With WC, we obtain for Ca3Ag2Al (Cmmm) a density of states within about 0.2 eV of the Fermi level of 0.590 states/eV per atom. With r2SCAN-L, we obtain for Sr$_2$N$_2$Cl (C2/c, monoclinic) (biaxial ε$_∥$ = -1%, (001) plane) a density of states within about 0.2 eV of the Fermi level of 0.456 states/eV per atom. With HISS+SOC, we obtain for Zn2PtAg (P4/mmm) a density of states within about 0.2 eV of the Fermi level of 0.223 states/eV per atom. Calculations on Ir$_2$HfSc (Fm-3m, cubic) with HSE06 yield a density of states within about 0.2 eV of the Fermi level of 0.659 states/eV per atom and a mean Fermi velocity of 5.393 10⁵ m/s. Calculations on β-WB (Cmcm) (-2.4% uniaxial strain along [010]) with r2SCAN-L yield a density of states within about 0.2 eV of the Fermi level of 0.386 states/eV per atom, a mean Fermi velocity of 6.696 10⁵ m/s, an energy relative to the unstrained cell of 8.063 meV/atom and a uniaxial stress, positive in tension of -10.36 GPa. Calculations on MoNb$_2$Hf (Immm, orthorhombic) with HSE06 yield a density of states within about 0.2 eV of the Fermi level of 0.878 states/eV per atom and a mean Fermi velocity of 4.878 10⁵ m/s. Calculations on epsilon-Ag3Sn (Pmmn) with r2SCAN yield a density of states within about 0.2 eV of the Fermi level of 0.250 states/eV per atom. Calculations on Al$_2$RuCa (P4/mmm, tetragonal) with optB88-vdW yield a density of states within about 0.2 eV of the Fermi level of 0.360 states/eV per atom and a mean Fermi velocity of 4.573 10⁵ m/s. With LDA, we obtain for NbRuIrCo (Pmmm) (at 1.5 GPa) a density of states within about 0.2 eV of the Fermi level of 0.866 states/eV per atom and a mean Fermi velocity of 4.068 10⁵ m/s. With PBEsol, we obtain for SnS$_3$ (P4/mmm, tetragonal) (remark: doubtful) a density of states within about 0.2 eV of the Fermi level of 0.603 states/eV per atom and a mean Fermi velocity of 7.798 10⁵ m/s. With PBEsol, we obtain for NiTa (P4/mmm, tetragonal) (in the TaPt lattice) a density of states within about 0.2 eV of the Fermi level of 1.006 states/eV per atom, a mean Fermi velocity of 3.880 10⁵ m/s and a largest spin moment on one atom of 0.000 μB. Calculations on ZnAu$_2$InBa (I-4m2, tetragonal) with r2SCAN-L yield a density of states within about 0.2 eV of the Fermi level of 0.534 states/eV per atom. Calculations on TiPt4Al (Cmmm) with HSE06 yield a density of states within about 0.2 eV of the Fermi level of 0.341 states/eV per atom. With LDA, we obtain for Ga$_2$ScLa (P4/mmm, tetragonal) a density of states within about 0.2 eV of the Fermi level of 0.592 states/eV per atom and a mean Fermi velocity of 3.674 10⁵ m/s. With OFR2, we obtain for Zn$_4$PtHf (P6/mmm, hexagonal) a density of states within about 0.2 eV of the Fermi level of 0.263 states/eV per atom. Calculations on ZnPt$_2$TiLa (I-4m2, tetragonal) (biaxial ε$_∥$ = +1.5%, (100) plane) with HSE06 yield a density of states within about 0.2 eV of the Fermi level of 0.718 states/eV per atom, an energy relative to the unstrained cell of 3.040 meV/atom and a mean in-plane stress, positive in tension of 1.549 GPa.